Relaxed structures from a DFT study of these cases:
- MoO2Cl2 adsorbed on a full inhibitor layer of octylphosphonic acid (bound by OctPO3H2 → PC8H18O3* + ½ H2; 5.0 per nm²) on bare TiN(100)
- the reaction [C8H17O3P]H* + MoO2Cl2 → [C8H17O3P]MoOCl2(OH)* at a full inhibitor layer of octylphosphonic acid (bound by OctPO3H2 → PC8H18O3* + ½ H2; 5.0 per nm²) on bare TiN(100)
- the reaction MoO2Cl2 → MoO2Cl* + Cl* at a full inhibitor layer of octylphosphonic acid (bound by OctPO3H2 → PC8H18O3* + ½ H2; 5.0 per nm²) on bare TiN(100)
- MoO2Cl2 adsorbed on a full inhibitor layer of octylphosphonic acid (bound by OctPO3H2 → PC8H18O3* + ½ H2; 5.0 per nm²), less one molecule per cell, on bare TiN(100)
- the reaction [C8H17O3P]H* + MoO2Cl2 → [C8H17O3P]MoOCl2(OH)* at a full inhibitor layer of octylphosphonic acid (bound by OctPO3H2 → PC8H18O3* + ½ H2; 5.0 per nm²), less one molecule per cell, on bare TiN(100)
- the reaction MoO2Cl2 → MoO2Cl* + Cl* at a full inhibitor layer of octylphosphonic acid (bound by OctPO3H2 → PC8H18O3* + ½ H2; 5.0 per nm²), less one molecule per cell, on bare TiN(100)

They can include metastable forms and reference structures, such as a clean host or a free molecule. Learned potentials proposed many of the starting structures, and made any amorphous part.

A slab (C64Cl2H144MoN80O26P8Ti80), relaxed in r2SCAN+rVV10 with the first 80 atoms held:
405
Lattice="13.3585 0 0 0 13.3585 0 0 0 32.5" pbc="T T F"
N 0 0 6
N 6.679 0 6
Ti 4.676 0.668 6
Ti 11.355 0.668 6
N 2.672 1.336 6
N 9.351 1.336 6
Ti 0.668 2.004 6
Ti 7.347 2.004 6
N 5.343 2.672 6
N 12.023 2.672 6
Ti 3.34 3.34 6
Ti 10.019 3.34 6
N 1.336 4.008 6
N 8.015 4.008 6
Ti 6.011 4.676 6
Ti 12.691 4.676 6
N 4.008 5.343 6
N 10.687 5.343 6
Ti 2.004 6.011 6
Ti 8.683 6.011 6
N 0 6.679 6
N 6.679 6.679 6
Ti 4.676 7.347 6
Ti 11.355 7.347 6
N 2.672 8.015 6
N 9.351 8.015 6
Ti 0.668 8.683 6
Ti 7.347 8.683 6
N 5.343 9.351 6
N 12.023 9.351 6
Ti 3.34 10.019 6
Ti 10.019 10.019 6
N 1.336 10.687 6
N 8.015 10.687 6
Ti 6.011 11.355 6
Ti 12.691 11.355 6
N 4.008 12.023 6
N 10.687 12.023 6
Ti 2.004 12.691 6
Ti 8.683 12.691 6
Ti 0 0 8.112
Ti 6.679 0 8.112
N 4.676 0.668 8.112
N 11.355 0.668 8.112
Ti 2.672 1.336 8.112
Ti 9.351 1.336 8.112
N 0.668 2.004 8.112
N 7.347 2.004 8.112
Ti 5.343 2.672 8.112
Ti 12.023 2.672 8.112
N 3.34 3.34 8.112
N 10.019 3.34 8.112
Ti 1.336 4.008 8.112
Ti 8.015 4.008 8.112
N 6.011 4.676 8.112
N 12.691 4.676 8.112
Ti 4.008 5.343 8.112
Ti 10.687 5.343 8.112
N 2.004 6.011 8.112
N 8.683 6.011 8.112
Ti 0 6.679 8.112
Ti 6.679 6.679 8.112
N 4.676 7.347 8.112
N 11.355 7.347 8.112
Ti 2.672 8.015 8.112
Ti 9.351 8.015 8.112
N 0.668 8.683 8.112
N 7.347 8.683 8.112
Ti 5.343 9.351 8.112
Ti 12.023 9.351 8.112
N 3.34 10.019 8.112
N 10.019 10.019 8.112
Ti 1.336 10.687 8.112
Ti 8.015 10.687 8.112
N 6.011 11.355 8.112
N 12.691 11.355 8.112
Ti 4.008 12.023 8.112
Ti 10.687 12.023 8.112
N 2.004 12.691 8.112
N 8.683 12.691 8.112
N 0 -0.001 10.235
Ti 4.699 0.671 10.227
Ti 11.334 0.674 10.214
N 2.672 1.335 10.233
Ti 0.654 2.031 10.213
Ti 7.361 2.007 10.228
Ti 10.027 3.344 10.232
Ti 3.351 3.355 10.216
N 1.336 4.012 10.25
Ti 6.008 4.659 10.233
Ti 12.682 4.681 10.224
Ti 1.995 6.009 10.233
Ti 8.703 5.996 10.221
N 6.681 6.678 10.24
Ti 4.659 7.346 10.225
Ti 11.36 7.354 10.231
Ti 0.673 8.681 10.231
Ti 7.341 8.708 10.216
Ti 3.343 10.016 10.229
Ti 10.019 10.018 10.227
Ti 6.001 11.348 10.225
Ti 12.679 11.336 10.221
Ti 2.019 12.662 10.214
Ti 8.671 12.689 10.232
N 9.349 1.338 10.264
N 5.35 2.668 10.255
N 12.021 2.673 10.261
N 8.018 4.007 10.26
N 4.007 5.346 10.259
N 10.692 5.347 10.266
N -0.001 6.681 10.27
N 2.668 8.012 10.261
N 9.347 8.013 10.254
N 5.339 9.347 10.262
N 12.022 9.348 10.264
N 1.335 10.68 10.252
N 8.014 10.693 10.261
N 4.011 12.023 10.253
N 10.681 12.024 10.25
N 6.681 13.357 10.261
Ti 0.008 0.001 12.211
Ti 2.673 1.335 12.209
Ti 6.678 6.68 12.226
N 4.663 0.689 12.308
N 11.375 0.65 12.276
N 0.677 1.988 12.335
N 7.359 1.99 12.298
N 3.348 3.311 12.283
N 10.021 3.36 12.302
N 6.012 4.694 12.327
N 12.702 4.663 12.28
N 1.998 6.025 12.313
N 8.681 6.002 12.307
N 4.691 7.321 12.294
N 11.336 7.372 12.301
Ti 9.34 8.01 12.313
N 0.674 8.669 12.292
N 7.326 8.692 12.287
N 3.331 10.025 12.305
N 10.021 10.006 12.297
N 6.015 11.336 12.29
N 12.687 11.384 12.298
Ti 10.674 12.028 12.346
N 1.996 12.703 12.334
N 8.672 12.713 12.302
Ti 6.67 0.003 12.372
Ti 9.353 1.336 12.407
Ti 5.364 2.683 12.367
Ti 12.046 2.661 12.409
Ti 1.319 3.997 12.369
Ti 8.024 4.024 12.388
Ti 4.005 5.319 12.363
Ti 10.688 5.343 12.431
Ti 0 6.702 12.434
Ti 2.684 8 12.38
Ti 5.351 9.347 12.42
Ti 12.013 9.362 12.405
Ti 1.343 10.697 12.357
Ti 8.003 10.679 12.401
Ti 3.991 12.022 12.38
O 1.471 4.078 14.33
O 4.153 12.102 14.345
O 9.617 1.405 14.358
O 11.907 2.512 14.39
O 5.604 2.786 14.438
O 7.889 3.914 14.428
O 3.817 5.079 14.443
O 10.925 5.422 14.367
O 13.116 6.693 14.401
O 2.917 7.985 14.426
O 5.169 9.178 14.396
O 12.233 9.547 14.372
O 1.219 10.582 14.404
O 8.207 10.8 14.37
O 10.454 11.979 14.414
O 6.433 13.256 14.447
Cl 8.533 7.876 14.784
H 11.772 11.885 15.102
H 4.87 1.65 15.184
P 10.691 2.082 15.211
P 2.534 4.712 15.212
P 11.946 6.174 15.244
P 13.263 10.34 15.163
P 9.219 11.539 15.23
P 5.137 12.881 15.199
P 6.655 3.568 15.262
H 5.147 5.074 15.283
H 2.208 6.82 15.302
P 3.978 8.757 15.251
H 2.55 10.366 15.253
H 7.749 13.085 15.302
H 9.415 3.816 15.4
O 12.686 11.753 15.528
O 4.45 0.863 15.66
O 5.995 4.89 15.789
O 2.04 6.028 15.893
O 3.241 9.989 15.87
O 8.505 12.769 15.882
H 3.087 2.607 16.038
O 10.025 3.285 15.957
O 11.222 7.325 15.985
H 13.112 4.306 16.127
H 11.889 0.31 16.217
H 7.744 1.79 16.325
H 10.458 9.842 16.298
H 6.078 11.075 16.338
C 2.708 3.511 16.523
H 0.85 8.644 16.498
C 11.215 1.08 16.591
C 12.497 5.092 16.566
H 4.093 6.814 16.566
H 5.615 7.679 16.561
C 9.729 10.583 16.647
C 7.048 2.552 16.692
C 4.537 7.805 16.669
C 0.201 9.5 16.712
C 5.464 11.922 16.671
H 1.661 3.278 16.758
O 8.953 5.523 16.833
H 10.309 0.585 16.948
H 6.111 2.034 16.921
H 11.568 4.611 16.883
Mo 9.41 7.114 16.876
H 8.82 10.045 16.931
H 4.492 11.496 16.931
H 12.585 9.079 16.982
H 12.803 2.318 17.389
H 4.495 4.065 17.632
H 1.745 10.727 17.604
H 11.214 11.816 17.637
C 11.879 1.846 17.739
H 8.495 3.751 17.75
H 0.875 5.778 17.675
H 7.05 13.027 17.656
C 3.456 3.781 17.822
C 13.151 5.786 17.773
H 12.895 6.853 17.777
C 0.752 10.346 17.858
C 10.245 11.363 17.864
C 6.073 12.605 17.893
C 7.587 3.2 17.968
Cl 7.645 8.217 17.951
C 4.171 8.391 18.048
H 3.294 9.031 17.951
H 0.11 11.219 18.013
H 11.219 2.653 18.072
H 9.553 12.184 18.083
H 5.432 0.078 18.206
H 3.886 1.706 18.168
H 6.864 3.931 18.348
H 2.994 4.623 18.346
H 11.316 7.209 18.438
H 4.984 9.037 18.386
O 10.372 7.395 18.526
H 12.878 0.142 18.609
H 8.586 1.413 18.63
C 3.394 2.532 18.697
H 5.654 6.189 18.682
H 3.07 6.681 18.69
H 6.762 10.725 18.678
H 2.344 2.228 18.802
H 10.982 9.596 18.841
C 12.18 0.93 18.921
H 1.311 8.569 18.945
C 7.906 2.171 19.045
C 6.216 11.606 19.038
H 13.192 4.147 19.15
C 12.772 5.156 19.106
C 3.861 7.322 19.096
C 0.825 9.532 19.145
C 10.365 10.463 19.087
H 11.256 0.42 19.215
H 11.682 5.037 19.177
H 7 1.632 19.347
H 9.382 10.043 19.326
H 5.22 11.247 19.331
H 13.166 9.291 19.478
C 5.051 6.48 19.552
H 0.322 2.165 19.858
H 7.663 6.081 19.932
H 2.604 10.438 19.937
H 5.055 2.987 19.994
H 9.44 3.378 19.955
H 4.691 5.547 19.999
H 3.428 7.816 19.974
H 7.938 12.493 19.976
C 12.742 1.665 20.131
C 4.002 2.688 20.081
H 11.952 11.518 20.092
H 0.975 6.193 20.174
H 6.204 8.19 20.177
C 8.55 2.814 20.268
C 13.266 5.964 20.298
H 12.75 6.934 20.32
C 1.571 10.248 20.26
C 10.943 11.148 20.315
C 6.93 12.163 20.26
H 4.376 0.586 20.361
H 12.048 2.465 20.421
H 1.12 11.235 20.428
H 3.498 3.505 20.614
C 5.94 7.2 20.561
H 10.345 12.035 20.568
H 6.411 13.061 20.618
H 7.863 3.558 20.687
H 9.643 1.084 20.944
C 3.899 1.411 20.906
H 10.002 6.193 20.919
C 7.222 6.435 20.872
H 2.842 1.129 21.006
H 8.49 8.147 20.99
H 0.339 13.327 21.049
H 7.567 10.265 21.053
C 12.993 0.762 21.329
H 11.556 9.311 21.256
C 8.933 1.817 21.352
H 2.008 8.473 21.398
C 7.03 11.157 21.398
H 6.982 5.539 21.46
H 5.373 7.373 21.486
C 11.002 10.222 21.524
H 12.061 0.253 21.599
H 8.046 1.241 21.645
H 0.275 4.325 21.639
C 13.05 5.253 21.626
C 8.265 7.269 21.605
C 1.588 9.472 21.569
H 11.997 4.953 21.705
H 6.022 10.811 21.667
H 9.988 9.885 21.773
C 9.557 6.507 21.867
H 0.558 9.305 21.908
H 5.587 1.792 22.185
C 4.524 1.532 22.289
H 1.118 2.001 22.281
H 10.437 3.027 22.313
H 3.393 10.386 22.299
H 10.291 7.126 22.39
H 8.734 12.037 22.374
C 0.173 1.505 22.544
H 9.379 5.614 22.473
H 7.844 7.642 22.547
H 12.647 11.223 22.487
C 9.533 2.467 22.591
C 7.715 11.724 22.633
H 4.86 12.79 22.596
C 2.377 10.175 22.661
C 11.64 10.868 22.745
H 12.838 2.311 22.816
H 4.061 2.373 22.824
C 0.057 6.102 22.833
H 1.118 6.38 22.784
H 12.856 7.045 22.79
H 1.922 11.154 22.861
H 7.194 12.638 22.945
H 8.829 3.212 22.985
H 11.07 11.766 23.02
C 4.394 0.269 23.13
H 3.334 0.008 23.228
H 10.56 0.713 23.285
H 1.022 13.112 23.447
H 8.316 9.856 23.507
C 0.398 0.603 23.75
C 9.871 1.466 23.688
H 12.31 9.055 23.677
H 2.966 8.432 23.77
C 7.766 10.755 23.806
H 8.962 0.92 23.966
C 2.462 9.387 23.961
C 11.731 9.945 23.952
H 6.748 10.422 24.042
H 12.799 0.172 24.062
H 0.333 4.469 24.202
H 12.07 5.138 24.197
C 13.132 5.411 24.16
H 10.728 9.584 24.211
H 1.451 9.133 24.298
H 6.072 0.695 24.436
C 5.017 0.416 24.511
H 2.012 1.751 24.628
H 11.403 2.646 24.67
H 4.218 10.388 24.741
H 9.42 11.719 24.823
C 1.049 1.324 24.921
C 10.483 2.112 24.922
H 0.012 10.983 24.918
C 8.408 11.368 25.043
H 4.514 1.197 25.085
C 3.197 10.151 25.053
H 4.956 12.847 25.084
C 12.369 10.617 25.16
H 0.42 2.143 25.277
H 2.694 11.098 25.271
H 9.795 2.838 25.365
C 0.125 6.275 25.364
H 1.185 6.542 25.357
H 12.91 7.206 25.355
H 7.833 12.228 25.396
H 11.778 11.477 25.487
H 10.726 1.372 25.687
H 1.226 0.65 25.762
H 8.476 10.652 25.864
H 3.254 9.582 25.982
H 12.458 9.933 26.006
H 13.273 5.763 26.304

A slab (C64Cl2H144MoN80O26P8Ti80), relaxed in r2SCAN+rVV10 with the first 80 atoms held:
405
Lattice="13.3585 0 0 0 13.3585 0 0 0 32.5" pbc="T T F"
N 0 0 6
N 6.679 0 6
Ti 4.676 0.668 6
Ti 11.355 0.668 6
N 2.672 1.336 6
N 9.351 1.336 6
Ti 0.668 2.004 6
Ti 7.347 2.004 6
N 5.343 2.672 6
N 12.023 2.672 6
Ti 3.34 3.34 6
Ti 10.019 3.34 6
N 1.336 4.008 6
N 8.015 4.008 6
Ti 6.011 4.676 6
Ti 12.691 4.676 6
N 4.008 5.343 6
N 10.687 5.343 6
Ti 2.004 6.011 6
Ti 8.683 6.011 6
N 0 6.679 6
N 6.679 6.679 6
Ti 4.676 7.347 6
Ti 11.355 7.347 6
N 2.672 8.015 6
N 9.351 8.015 6
Ti 0.668 8.683 6
Ti 7.347 8.683 6
N 5.343 9.351 6
N 12.023 9.351 6
Ti 3.34 10.019 6
Ti 10.019 10.019 6
N 1.336 10.687 6
N 8.015 10.687 6
Ti 6.011 11.355 6
Ti 12.691 11.355 6
N 4.008 12.023 6
N 10.687 12.023 6
Ti 2.004 12.691 6
Ti 8.683 12.691 6
Ti 0 0 8.112
Ti 6.679 0 8.112
N 4.676 0.668 8.112
N 11.355 0.668 8.112
Ti 2.672 1.336 8.112
Ti 9.351 1.336 8.112
N 0.668 2.004 8.112
N 7.347 2.004 8.112
Ti 5.343 2.672 8.112
Ti 12.023 2.672 8.112
N 3.34 3.34 8.112
N 10.019 3.34 8.112
Ti 1.336 4.008 8.112
Ti 8.015 4.008 8.112
N 6.011 4.676 8.112
N 12.691 4.676 8.112
Ti 4.008 5.343 8.112
Ti 10.687 5.343 8.112
N 2.004 6.011 8.112
N 8.683 6.011 8.112
Ti 0 6.679 8.112
Ti 6.679 6.679 8.112
N 4.676 7.347 8.112
N 11.355 7.347 8.112
Ti 2.672 8.015 8.112
Ti 9.351 8.015 8.112
N 0.668 8.683 8.112
N 7.347 8.683 8.112
Ti 5.343 9.351 8.112
Ti 12.023 9.351 8.112
N 3.34 10.019 8.112
N 10.019 10.019 8.112
Ti 1.336 10.687 8.112
Ti 8.015 10.687 8.112
N 6.011 11.355 8.112
N 12.691 11.355 8.112
Ti 4.008 12.023 8.112
Ti 10.687 12.023 8.112
N 2.004 12.691 8.112
N 8.683 12.691 8.112
N 0 -0.001 10.235
Ti 4.7 0.671 10.227
Ti 11.334 0.673 10.214
N 2.673 1.334 10.233
Ti 0.654 2.031 10.213
Ti 7.361 2.008 10.227
Ti 10.028 3.344 10.232
Ti 3.351 3.355 10.215
N 1.336 4.013 10.249
Ti 6.008 4.659 10.229
Ti 12.684 4.681 10.225
Ti 1.995 6.009 10.234
Ti 8.703 5.996 10.222
N 6.681 6.679 10.239
Ti 4.659 7.347 10.225
Ti 11.36 7.355 10.234
Ti 0.673 8.681 10.232
Ti 7.342 8.708 10.216
Ti 3.343 10.016 10.228
Ti 10.019 10.018 10.228
Ti 6.002 11.348 10.225
Ti 12.679 11.336 10.222
N 10.68 12.024 10.25
Ti 2.019 12.662 10.213
Ti 8.671 12.69 10.233
N 6.681 -0.001 10.261
N 9.349 1.338 10.264
N 5.35 2.668 10.255
N 12.021 2.673 10.26
N 8.018 4.007 10.261
N 4.006 5.346 10.258
N 10.693 5.347 10.266
N 13.357 6.682 10.27
N 2.668 8.013 10.261
N 9.347 8.013 10.255
N 5.338 9.347 10.262
N 12.022 9.348 10.265
N 1.334 10.68 10.252
N 8.015 10.693 10.262
N 4.011 12.024 10.253
Ti 0.008 0.001 12.211
Ti 2.673 1.335 12.209
Ti 6.678 6.68 12.224
N 11.374 0.649 12.274
N 4.663 0.69 12.307
N 0.678 1.988 12.333
N 7.359 1.99 12.295
N 3.348 3.311 12.283
N 10.023 3.36 12.305
N 6.008 4.695 12.317
N 12.702 4.663 12.284
N 1.998 6.025 12.313
N 8.68 6.003 12.306
N 4.691 7.321 12.293
N 11.335 7.371 12.308
Ti 9.34 8.011 12.315
N 0.674 8.671 12.294
N 7.326 8.692 12.287
N 3.332 10.025 12.306
N 10.021 10.006 12.297
N 6.014 11.336 12.291
N 12.687 11.384 12.297
Ti 10.673 12.029 12.345
N 1.996 12.704 12.333
N 8.671 12.713 12.303
Ti 6.67 0.003 12.372
Ti 9.354 1.34 12.412
Ti 5.362 2.682 12.37
Ti 12.05 2.659 12.404
Ti 1.319 3.998 12.369
Ti 8.025 4.025 12.402
Ti 4.004 5.321 12.364
Ti 10.69 5.345 12.413
Ti 13.356 6.701 12.43
Ti 2.683 8.001 12.38
Ti 5.351 9.346 12.42
Ti 12.014 9.362 12.406
Ti 1.343 10.697 12.356
Ti 8.003 10.679 12.402
Ti 3.991 12.021 12.38
O 1.477 4.074 14.33
O 4.151 12.104 14.346
O 9.622 1.419 14.363
O 11.932 2.485 14.386
O 5.6 2.783 14.437
O 7.864 3.935 14.389
O 3.821 5.082 14.44
O 10.92 5.408 14.401
O 13.109 6.693 14.401
O 2.918 7.986 14.426
O 5.17 9.178 14.397
O 12.235 9.557 14.375
O 1.222 10.59 14.402
O 8.21 10.797 14.372
O 10.452 11.983 14.412
O 6.432 13.254 14.445
Cl 8.528 7.869 14.788
H 11.772 11.901 15.09
H 4.874 1.654 15.183
P 10.702 2.095 15.207
P 2.54 4.712 15.21
P 13.264 10.358 15.161
P 9.22 11.543 15.23
P 5.136 12.883 15.2
P 6.667 3.564 15.25
H 9.986 4.132 15.349
H 5.16 5.069 15.298
P 11.948 6.189 15.259
H 2.209 6.82 15.298
P 3.978 8.758 15.251
H 2.554 10.37 15.252
H 7.744 13.084 15.298
O 12.69 11.777 15.511
O 4.453 0.866 15.66
O 5.996 4.869 15.812
O 10.09 3.343 15.922
O 2.04 6.028 15.888
O 3.242 9.99 15.87
O 8.502 12.772 15.878
H 3.121 2.618 16.044
O 11.221 7.344 15.985
H 13.139 4.345 16.167
H 11.781 0.28 16.261
H 7.776 1.782 16.283
H 10.467 9.855 16.305
H 6.079 11.078 16.343
C 2.72 3.514 16.523
H 0.845 8.672 16.511
C 11.159 1.101 16.616
C 12.516 5.132 16.596
H 4.074 6.821 16.577
H 5.609 7.664 16.56
C 7.085 2.54 16.665
H 1.675 3.262 16.747
C 4.532 7.805 16.673
C 0.2 9.534 16.717
C 9.735 10.595 16.651
C 5.464 11.925 16.673
H 6.151 2.023 16.909
H 11.601 4.642 16.936
O 8.981 5.542 16.867
Mo 9.413 7.14 16.889
H 8.828 10.055 16.939
H 4.492 11.499 16.934
H 10.227 0.668 16.986
H 12.583 9.12 16.997
H 12.809 2.289 17.364
H 4.485 4.101 17.65
H 1.75 10.768 17.587
H 11.213 11.841 17.634
C 11.873 1.86 17.738
H 8.576 3.695 17.697
H 0.89 5.867 17.68
H 7.049 13.033 17.656
C 3.449 3.801 17.829
C 13.167 5.85 17.79
H 12.884 6.909 17.791
C 7.645 3.19 17.93
C 0.758 10.391 17.851
C 10.247 11.384 17.864
C 6.071 12.614 17.893
Cl 7.639 8.239 17.951
C 4.18 8.404 18.05
H 3.304 9.046 17.954
H 0.118 11.266 18
H 11.251 2.699 18.061
H 9.551 12.201 18.079
H 5.431 0.089 18.201
H 3.912 1.735 18.184
H 6.955 3.961 18.291
H 2.966 4.636 18.347
H 4.998 9.049 18.377
H 11.318 7.253 18.455
O 10.374 7.444 18.536
H 12.834 0.149 18.637
H 8.56 1.375 18.643
C 3.4 2.552 18.706
H 5.663 6.203 18.696
H 3.079 6.7 18.71
H 6.756 10.737 18.691
H 2.354 2.23 18.802
C 12.157 0.961 18.935
H 11.002 9.631 18.852
C 7.914 2.175 19.034
H 1.33 8.629 18.955
C 6.212 11.621 19.045
C 12.814 5.214 19.128
C 3.873 7.343 19.107
C 0.84 9.592 19.146
C 10.375 10.492 19.093
H 11.222 0.479 19.243
H 13.254 4.213 19.168
H 11.728 5.074 19.209
H 6.984 1.686 19.346
H 9.395 10.062 19.332
H 5.215 11.267 19.341
H 13.183 9.35 19.486
C 5.062 6.501 19.565
H 0.328 2.184 19.839
H 9.499 3.335 19.916
H 7.679 6.11 19.936
H 2.617 10.518 19.919
H 5.042 3.038 20.015
H 4.699 5.571 20.018
H 3.445 7.845 19.983
H 7.938 12.507 19.976
C 12.741 1.707 20.128
C 3.993 2.725 20.095
H 11.95 11.568 20.095
C 8.583 2.822 20.241
H 1.006 6.279 20.184
H 6.215 8.213 20.183
C 1.587 10.324 20.249
C 13.302 6.033 20.315
H 12.77 6.994 20.337
C 10.944 11.189 20.318
C 6.928 12.185 20.263
H 4.39 0.629 20.388
H 12.063 2.524 20.407
H 1.13 11.31 20.41
H 3.472 3.537 20.619
H 7.929 3.608 20.635
C 5.955 7.223 20.57
H 10.337 12.071 20.567
H 6.414 13.089 20.613
C 3.903 1.451 20.928
H 10.019 6.219 20.927
C 7.24 6.462 20.877
H 9.602 1.069 20.974
H 2.849 1.158 21.029
H 8.506 8.175 20.99
H 0.316 0.012 21.072
H 7.552 10.289 21.071
C 12.982 0.821 21.341
H 11.573 9.361 21.268
C 8.918 1.841 21.355
H 2.047 8.567 21.404
C 7.022 11.188 21.41
H 7.003 5.564 21.464
H 5.391 7.397 21.497
C 11.011 10.268 21.531
H 12.043 0.329 21.621
C 13.107 5.323 21.646
C 8.281 7.298 21.608
C 1.616 9.561 21.566
H 8.007 1.308 21.657
H 0.348 4.406 21.658
H 12.06 5.005 21.736
H 6.012 10.853 21.682
H 10 9.924 21.783
C 9.574 6.539 21.873
H 0.589 9.386 21.91
H 5.587 1.859 22.201
C 4.527 1.591 22.309
H 1.124 2.057 22.269
H 10.45 3.035 22.288
H 3.412 10.503 22.283
H 10.308 7.162 22.392
H 8.733 12.065 22.377
C 0.175 1.575 22.543
H 9.397 5.65 22.485
H 7.859 7.673 22.549
H 12.648 11.288 22.488
C 9.535 2.503 22.58
C 2.4 10.284 22.65
C 7.712 11.76 22.639
H 4.876 12.853 22.635
C 11.645 10.926 22.749
H 4.057 2.433 22.835
H 12.85 2.391 22.807
C 0.11 6.185 22.846
H 1.162 6.493 22.776
H 12.881 7.112 22.809
H 1.934 11.26 22.84
H 7.198 12.679 22.947
H 8.848 3.272 22.957
H 11.068 11.821 23.019
C 4.41 0.336 23.163
H 3.353 0.071 23.274
H 10.529 0.747 23.315
H 8.305 9.893 23.523
H 1.015 13.187 23.466
C 9.852 1.52 23.699
H 12.33 9.124 23.691
C 0.397 0.686 23.759
H 3.01 8.559 23.773
C 7.76 10.797 23.818
H 8.934 0.996 23.988
C 2.496 9.51 23.956
C 11.744 10.01 23.961
H 12.796 0.265 24.079
H 6.741 10.47 24.056
H 0.463 4.57 24.217
H 12.179 5.183 24.237
C 13.23 5.492 24.18
H 10.744 9.642 24.222
H 1.488 9.247 24.298
H 6.099 0.781 24.448
C 5.045 0.503 24.537
H 2.021 1.833 24.621
H 11.401 2.699 24.654
H 4.24 10.54 24.721
H 9.419 11.757 24.831
C 1.055 1.416 24.92
C 10.473 2.185 24.919
H 0.017 11.065 24.922
C 3.224 10.292 25.04
H 4.547 1.292 25.104
C 8.405 11.414 25.052
H 4.991 12.943 25.124
C 12.376 10.695 25.165
H 0.432 2.245 25.266
H 9.797 2.929 25.346
H 1.262 6.682 25.343
H 2.71 11.235 25.251
C 0.213 6.375 25.372
H 12.964 7.284 25.369
H 7.835 12.28 25.398
H 11.78 11.553 25.485
H 10.707 1.458 25.701
H 1.227 0.752 25.77
H 8.465 10.702 25.878
H 3.292 9.732 25.973
H 12.468 10.017 26.016
H 0.04 5.862 26.32
